## LaFe2SnO6 in P1
r2SCAN+U results
highest phonon frequency: 633 cm-1
highest longitudinal phonon frequency at gamma: 627 cm-1
mean phonon frequency: 324 cm-1
Debye temperature of the mean phonon frequency: 621 K
widest phonon gap: 0 cm-1
zero point energy: 60.2 meV/atom

## PrNi2 in Fd-3m
DFT (r2SCAN) results
highest phonon frequency: 209 cm-1
mean phonon frequency: 137 cm-1
Debye temperature of the mean phonon frequency: 263 K
widest phonon gap: 0 cm-1
zero point energy: 25.5 meV/atom
isochoric specific heat at 298 K: 0.278 J/(g K)

## Sn2Ba in P-3m1
DFT (r2SCAN) results
remark: may be too low, without LO-TO splitting
highest phonon frequency: 160 cm-1

## AgYTeS in R-3m
r2SCAN+rVV10 results
highest phonon frequency: 314 cm-1
highest longitudinal phonon frequency at gamma: 308 cm-1
mean phonon frequency: 136 cm-1
Debye temperature of the mean phonon frequency: 262 K
widest phonon gap: 27 cm-1
zero point energy: 25.4 meV/atom

## half-Heusler BiRhZr
DFT (r2SCAN) results
highest phonon frequency: 226 cm-1
highest longitudinal phonon frequency at gamma: 226 cm-1
mean phonon frequency: 146 cm-1
Debye temperature of the mean phonon frequency: 280 K
widest phonon gap: 20 cm-1
zero point energy: 27.1 meV/atom

## BaSrAg2Se2F2 in P4mm
DFT (r2SCAN) results
highest phonon frequency: 351 cm-1
highest longitudinal phonon frequency at gamma: 351 cm-1
mean phonon frequency: 134 cm-1
Debye temperature of the mean phonon frequency: 257 K
widest phonon gap: 15 cm-1
zero point energy: 24.9 meV/atom

## CoPrSi in P4/nmm
r2SCAN+rVV10 results
highest phonon frequency: 367 cm-1
mean phonon frequency: 210 cm-1
Debye temperature of the mean phonon frequency: 403 K
widest phonon gap: 77 cm-1
zero point energy: 39.1 meV/atom
isochoric specific heat at 298 K: 0.297 J/(g K)

## TiCaN2 in Pmmn
DFT (r2SCAN) results
highest phonon frequency: 875 cm-1
highest longitudinal phonon frequency at gamma: 875 cm-1
mean phonon frequency: 370 cm-1
Debye temperature of the mean phonon frequency: 709 K
widest phonon gap: 0 cm-1
zero point energy: 68.7 meV/atom

## AlSmO3 in Pnma
DFT (r2SCAN) results
highest phonon frequency: 761 cm-1
mean phonon frequency: 392 cm-1
Debye temperature of the mean phonon frequency: 753 K
widest phonon gap: 18 cm-1
zero point energy: 73.0 meV/atom
isochoric specific heat at 298 K: 0.404 J/(g K)

## Zn2SeS in R3m
DFT (r2SCAN) results
highest phonon frequency: 333 cm-1
highest longitudinal phonon frequency at gamma: 333 cm-1
mean phonon frequency: 182 cm-1
Debye temperature of the mean phonon frequency: 350 K
widest phonon gap: 17 cm-1
zero point energy: 33.9 meV/atom

## Cu2Ba4O7 in P2_1/c
DFT (r2SCAN) results
highest phonon frequency: 611 cm-1
highest longitudinal phonon frequency at gamma: 611 cm-1
mean phonon frequency: 259 cm-1
Debye temperature of the mean phonon frequency: 497 K
widest phonon gap: 15 cm-1
zero point energy: 48.2 meV/atom

## ZrP2Se6 in R3
r2SCAN+rVV10 results
highest phonon frequency: 500 cm-1
mean phonon frequency: 193 cm-1
Debye temperature of the mean phonon frequency: 371 K
widest phonon gap: 116 cm-1
zero point energy: 35.9 meV/atom
isochoric specific heat at 298 K: 0.324 J/(g K)